{"formula": "Fe4MnNi3Pt2", "sg": "Pm", "case": "+1% strain applied along the [010] axis", "xc": "vdW-DF-cx", "electronic DOS in a window of about ±0.2 eV centered on the Fermi energy [states/eV per atom]": 0.719, "DOS spin polarization near E_F [%]": -43.54, "maximum atom-resolved spin moment [Bohr magnetons]": 3.296}
{"formula": "Ag2Ni3Sn2", "sg": "Cm", "case": "(010) plane strained biaxially by -3%", "xc": "LAK", "electronic DOS in a window of about ±0.2 eV centered on the Fermi energy [states/eV per atom]": 0.541}
{"formula": "AuLa", "sg": "Cmcm", "case": "[100], [001] shear strain component = +2.25%", "xc": "r2SCAN meta-GGA", "electronic DOS in a window of about ±0.2 eV centered on the Fermi energy [states/eV per atom]": 0.671, "Fermi-surface average of v_F [10⁵ m/s]": 4.765, "E_strained − E_unstrained [meV atom⁻¹]": 1.012, "shear component of the stress tensor [GPa]": 0.569}
{"formula": "B2 AuCd", "sg": "Pm-3m", "case": "(001) in-plane biaxial strain of +2.4%, no out-of-plane cell relaxation", "xc": "DFT (PBE)", "electronic DOS in a window of about ±0.2 eV centered on the Fermi energy [states/eV per atom]": 0.263, "Fermi-surface average of v_F [10⁵ m/s]": 14.75, "E_strained − E_unstrained [meV atom⁻¹]": 12.04, "average in-plane stress (σ_xx + σ_yy)/2 (tensile > 0) [GPa]": 3.956}
{"formula": "L12 GaPt3", "xc": "DFT-LDA", "electronic DOS in a window of about ±0.2 eV centered on the Fermi energy [states/eV per atom]": 0.601, "Fermi-surface average of v_F [10⁵ m/s]": 3.657}
{"formula": "CuNi2Sn", "sg": "F-43m", "case": "at 3 GPa", "xc": "PBEsol+SOC", "electronic DOS in a window of about ±0.2 eV centered on the Fermi energy [states/eV per atom]": 0.547, "Fermi-surface average of v_F [10⁵ m/s]": 6.211}
{"formula": "L10 titanium aluminide", "case": "(100) plane strained biaxially by +2.4%", "xc": "DFT-LDA", "electronic DOS in a window of about ±0.2 eV centered on the Fermi energy [states/eV per atom]": 0.889, "Fermi-surface average of v_F [10⁵ m/s]": 3.790, "E_strained − E_unstrained [meV atom⁻¹]": 12.57, "average in-plane stress (σ_xx + σ_yy)/2 (tensile > 0) [GPa]": 5.241}
{"formula": "AlNiZr", "sg": "P-62m", "xc": "DFT (PBEsol)", "electronic DOS in a window of about ±0.2 eV centered on the Fermi energy [states/eV per atom]": 0.531}